DFT results

Crystal	System	Theory	Remark	Binding energy (positive if bound) relative to interstitial H 7.2 Å into the Ge (Fermi level at the VBM of Ge) [eV]	Binding energy (positive if bound) relative to interstitial H 7.2 Å into the Ge (Fermi level at mid-gap of Ge) [eV]	Binding energy (positive if bound) relative to interstitial H 7.2 Å into the Ge (Fermi level at the CBM of Ge) [eV]
a Ge dangling bond (backed by three Ge) with added H near the interface of nitrided GeO2 on Ge(001)	0.9 Å into the Ge from interface 1	HSE06	one site in one model; a lower structure may be missing; not checked against measurements	1.99	1.99	1.35